First-principles data

crystal & space group & theory & remark & result \\
\hline
Y₂MnIr₃ & No. 194 & r2SCAN meta-GGA & - & DOS at EF with SOC 0.66 per eV per atom; atomization energy per atom with SOC 5.90 eV per atom \\
PdCr₂Ta₄Se₁₂ & No. 12 & r²SCAN+rVV10 & - & density of states at the Fermi level 0.25 per eV per atom \\
SrPdAl4 & Pmma & r2SCAN meta-GGA & - & mean Bader atomic volume of strontium 19.6 Å3; mean Bader atomic volume of palladium 34.9 Å3; mean Bader atomic volume of aluminum 16.6 Å3 \\
CaLa₅Mg₄ & No. 123 & r2SCAN meta-GGA & - & average QTAIM charge of La 0.44 e; average QTAIM charge of Mg -0.71 e \\
Sr3Zn2As4 & C2/m & r²SCAN+rVV10 & - & mean atomic volume 24.6 Å³/atom \\
ScCo2 & Fd-3m & r2SCAN meta-GGA & - & imaginary part of the interband dielectric function at 0.5 eV 40; imaginary part of the interband dielectric function at 0.75 eV 45; imaginary part of the interband dielectric function at 1 eV 59; imaginary part of the interband dielectric function at 1.25 eV 49; imaginary part of the interband dielectric function at 1.5 eV 36; imaginary part of the interband dielectric function at 2 eV 21 \\
ZrNi12 & I4/mmm & r²SCAN + SOC & - & magnetocrystalline anisotropy coefficient -0.74 MJ/m³; MCA energy -0.057 meV per magnetic atom; spin magnetization μ₀M 0.47 T \\
BaFeZnGa₂ & No. 123 & r2SCAN meta-GGA & - & Néel point 836 K; mean-field critical temperature 1110 K; paramagnetic Curie–Weiss temperature -814 K; bandwidth of spin-wave excitations 500 meV; maximum magnon velocity 200 km/s \\
C20H12Br2N2 & P-1 & r²SCAN+rVV10 & - & average electron effective mass 24.00 m0 \\
Rb₂Pd₂Hg & No. 166 & r²SCAN+rVV10 & - & DOS at EF with SOC 0.43 per eV per atom \\
ordered MgI₀.₅Cl₁.₅ & No. 164 & r²SCAN+rVV10 & - & ab-plane effective electron mass 0.36 m0; electron effective mass along the c axis 0.40 m0 \\
CaPtGa₄ & No. 63 & r2SCAN meta-GGA & - & partial DOS of Ca 3d states at EF per eV and Ca atom 0.24; partial DOS of Pt 5d states at EF per eV and Pt atom 0.18; partial DOS of Ga 4s states at EF per eV and Ga atom 0.051; partial DOS of Ga 4p states at EF per eV and Ga atom 0.24 \\
Sc3AgZn2 & P4/mmm & r2SCAN meta-GGA & - & real part of the dielectric function at 633 nm -0.56; imaginary relative permittivity (2nk) at 633 nm 14 \\
C24H8 & Cmc21 & r²SCAN + SOC & - & r2SCAN band gap with spin-orbit coupling 1.13 eV \\
SrSn₂Cl₆·5H₂O & No. 15 & r²SCAN+rVV10 shifted to the HSE06 gap & - & refractive index at 589 nm for light polarized along b 1.87; principal refractive index at 589 nm (24° from a) 1.89; RI at 589 nm (50° from the c axis) 1.91 \\
ZrCo₃B & No. 221 & r2SCAN meta-GGA & - & B0 192 GPa \\
PaSb₂ & No. 129 & r²SCAN+rVV10 & - & partial DOS of Pa 6d states at EF per eV and Pa atom 0.27; partial DOS of Pa 5f states at EF per eV and Pa atom 1.73; partial DOS of Sb 5s states at EF per eV and Sb atom 0.011; partial DOS of Sb 5p states at EF per eV and Sb atom 0.14 \\
C₉H₁₈N₄O₅ & No. 4 & r²SCAN+rVV10 shifted to the HSE06 gap & - & principal refractive index at 589 nm (40° from a) 1.60; RI at 589 nm (40° from the c axis) 1.67; refractive index at 589 nm for light polarized along b 1.69 \\
SrNiPdGa₂ & No. 119 & r2SCAN meta-GGA & - & mean Bader atomic volume of strontium 18.6 Å3; mean Bader atomic volume of nickel 17.3 Å3; mean Bader atomic volume of palladium 21.9 Å3; mean Bader atomic volume of gallium 19.2 Å3 \\
C₁₂H₁₀Cd₂N₁₆ & No. 2 & r²SCAN+rVV10 & - & in-plane conduction-band effective mass 48 m0; electron density-of-states effective mass 17 m0; effective conduction band density of states (300 K) 1.8e+21 per cm³; energy separation between the two lowest conduction bands 0.96 eV; mh* 6.2 m0; effective mass of holes within the layers 6.2 m0 \\
Zr4NbGa3 & I4/mcm & r2SCAN meta-GGA & metallic, and in good metals electrons carry most of the heat & ratio of bulk modulus to shear modulus 2.21; vl 5.24 km/s; shear sound velocity 2.79 km/s; mean sound velocity vm 3.11 km/s; T_Debye 346 K; minimum lattice contribution to the thermal conductivity 0.84 W/m-K \\
Mn₄CrF₁₀ & No. 166 & r²SCAN+U & - & mean atomic volume 11.6 Å³/atom \\
K₂TeBr₂Cl₄ & No. 87 & r²SCAN+rVV10 & - & shortest Te–Cl distance 2.55 Å; shortest Te–Br distance 2.72 Å; shortest K–Cl distance 3.27 Å \\
TiSb₃(PO₄)₆ & No. 146 & HSE06 hybrid DFT & - & calculated E_gap 1.24 eV \\